First-principles data

CsLiMoO4 (No. 143), element: Li, temperature: 600, vacancies: 2 / PET-MAD, by classical dynamics (remark: an upper limit) / log₁₀ D*(Li) (value or upper bound, 600 K, 2% Li vacancies, uMLIP MD): -6.83 cm²/s / log₁₀ Li-ion conductivity (or upper bound) at 600 K with 2% Li vacancies from MD with a universal interatomic potential: -2.53 S/cm